Computed values

Formula	Space group	Case	Functional	Remark	Result	expt.
HfMg2N4Sn	I-4, No. 82	-	r2SCAN+rVV10	-	ΔEf -1.03 eV per atom	-
Cr3BeP2	Pmc21	-	r²SCAN	-	theoretical density 5.23 g/cm³; decomposition energy (negative if stable) 79 meV/atom; E_coh 3.88 eV per atom; DOS at EF 0.38 per eV per atom	-
MgMoO3	Cmcm, No. 63	-	r2SCAN+U	-	ΔEf -2.23 eV per atom	-
FeMg6Ru3	R32, No. 155	-	r²SCAN	-	incompressibility 96 GPa	-
L12 Ni3Sn	-	temperature: 300	r²SCAN	without scattering by electrons; metallic, and in good metals electrons carry most of the heat; the lattice part leaves out scattering by electrons, so may be too high	κL along the highest-κ direction at 300 K (r2SCAN, BTE) 10.86 W/(m K); isotope-pure κph at T = 300 K, averaged over directions (BTE, r2SCAN) 11.56 W/(m K); κL along a at 300 K (BTE, r2SCAN) 10.86 W/(m K); lattice thermal cond. κ_latt ∥ b (T = 300 K, r2SCAN, Boltzmann eq.) 10.86 W/(m K); c-axis lattice thermal conductivity at 300 K from the Boltzmann transport equation with r2SCAN 10.86 W/(m K)	-
W2MnB2	P4/mbm	(201) surface	r²SCAN	-	surface energy 3.14 J/m2	-
IrLa3Ni2O9	C2/c, No. 15	-	r2SCAN+U	-	E(lowest non-altermagnetic order) − E(lowest altermagnetic order) -0.2 meV per magnetic atom	-
O4V3Zn	Pm-3m, No. 221	-	HSE	-	ΔEf -2.20 eV per atom	-
MnFe5Ge2	I4/mmm	-	r²SCAN	-	incompressibility 147 GPa	-
Zr6FeAl2	P-62m	-	r²SCAN	-	ΔEf -0.27 eV per atom	-
CrN4Si2	Fd-3m, No. 227	-	r²SCAN	-	total magnetic moment per atom 0.00 μB/atom	-
Ag3F14Fe3Zn	R-3m, No. 166	-	r²SCAN	-	mean atomic volume 13.8 Å3/atom	-
CaNiMoO6	P-1	-	r2SCAN+U	-	ΔEf -1.98 eV per atom	-
B2Ni2Tc	Imm2, No. 44	-	r²SCAN	-	modulus of rigidity 86.7 GPa; tensile modulus 236 GPa	-
CsF13Zr3	R-3m, No. 166	-	HSE	-	computed smallest direct band-gap energy Eg,dir 8.02 eV	-
Fe2MoO6	Cmc21, No. 36	-	r2SCAN+U	-	modulus of rigidity 25 GPa; tensile modulus 66 GPa	-
Ir3U2V	P63/mmc, No. 194	-	r²SCAN	-	mean atomic volume 17.5 Å3/atom	-
In2O5Sn2	P2/c, No. 13	-	r2SCAN+rVV10	-	theoretical density 6.18 g/cm³; decomposition energy (negative if stable) 69 meV/atom; E_coh 4.58 eV per atom	-
Mn2FeSe3	P4/nmm	-	r²SCAN	-	theoretical density 5.51 g/cm³; decomposition energy (negative if stable) 61 meV/atom; E_coh 3.82 eV per atom; DOS at EF 0.14 per eV per atom	-
O4RuTi	I41md, No. 109	-	r2SCAN+U	-	mean atomic volume 10.6 Å3/atom	-
SbSn2Tl(100) slab	Pmmn, No. 59	-	r2SCAN+rVV10	-	surface energy 0.51 J/m2	-
CdI2-type nickel ditelluride	-	-	r2SCAN+rVV10	-	ΔEf -0.24 eV per atom	formation enthalpy = -21 kcal/mol (298 K)
AgNbO2(O2)	Pc	-	r²SCAN	-	ΔEf -1.55 eV per atom	-
MgNa4O6W(001) slab	P-1, No. 2	-	r2SCAN+rVV10	-	ionization potential 3.94 eV	-